Computed values

Q: What does r²SCAN+rVV10 give for a single Cu adatom on α-cristobalite SiO2(101) with 4.9 F per nm² (adsorbed without reacting with the surface) (remark: this method missed its lab check)?
A: The binding energy relative to the free atom (positive = bound) is 0.23 eV.

Task: estimate the r²SCAN+rVV10 result for an isolated Au atom on TiN(111) precovered with 1 ML of NH at the next-layer N positions (adsorbed without reacting with the surface) (remark: this method missed its lab check; an idealized termination).
Answer: binding energy relative to the free atom (positive = bound) 1.71 eV

Task: estimate the r²SCAN+rVV10 result for a single Cu adatom on bare C54-TiSi2(001) (including any reaction with the surface) (remark: this method missed its lab check; may include a change of the surface itself; it reacts with the surface, and a lower structure may well be missing; the thin slab distorts; the surface is metastable, as it has a lower form).
Answer: binding energy relative to the free atom (positive = bound) 4.31 eV

Q: What does HSE06+D3(BJ)//r²SCAN+rVV10 give for Mo_1 on monolayer MoSe2 (adsorbed without reacting with the surface) (remark: the same calculation in r2SCAN+rVV10 missed its lab check)?
A: The binding energy relative to the free atom (positive = bound) is 1.25 eV.

Q: What does HSE06+D3(BJ)//r²SCAN+rVV10 give for a single Ir adatom on Si(100)-(2×1), with one NH2 and one H on each dimer, and every NH2 on the same side of the row (surface reactions not excluded) (remark: the same calculation in r2SCAN+rVV10 missed its lab check; an atom lies within the surface; it reacts with the surface, and a lower structure may well be missing)?
A: The binding energy relative to the free atom (positive = bound) is 5.70 eV.

Task: estimate the PBEsol result for an Ir adatom on Ru(0001) (adsorbed without reacting with the surface) (remark: the same calculation in r2SCAN+rVV10 missed its lab check).
Answer: binding energy relative to the free atom (positive = bound) 6.87 eV

Q: What does PBEsol give for a Ta adatom on Ir(111) (adsorbed without reacting with the surface) (remark: the same calculation in r2SCAN+rVV10 missed its lab check)?
A: The binding energy relative to the free atom (positive = bound) is 8.81 eV.

Task: estimate the HSE06+D3(BJ)//r²SCAN+rVV10 result for an individual Mo atom on an uncovered GaN(10-10) substrate (adsorbed without reacting with the surface) (remark: the same calculation in r2SCAN+rVV10 missed its lab check).
Answer: binding energy relative to the free atom (positive = bound) 2.58 eV

Q: What does PBEsol give for Fe_1 on monolayer MoS2 (adsorbed without reacting with the surface) (remark: the same calculation in r2SCAN+rVV10 missed its lab check)?
A: The binding energy relative to the free atom (positive = bound) is 2.87 eV.

Task: estimate the rev-vdW-DF2 result for an individual Ag atom on an uncovered MgO(100) substrate (adsorbed without reacting with the surface) (remark: the same calculation in r2SCAN+rVV10 missed its lab check).
Answer: binding energy relative to the free atom (positive = bound) 0.57 eV

Task: estimate the rev-vdW-DF2 result for an individual Ru atom on an uncovered InP(110) substrate (surface reactions not excluded) (remark: the same calculation in r2SCAN+rVV10 missed its lab check; an atom lies within the surface; it reacts with the surface, and a lower structure may well be missing).
Answer: binding energy relative to the free atom (positive = bound) 4.93 eV

Task: estimate the r²SCAN+rVV10 result for a single Bi adatom on Ta(110) (unreacted with the surface) (remark: this method missed its lab check).
Answer: binding energy relative to the free atom (positive = bound) 4.24 eV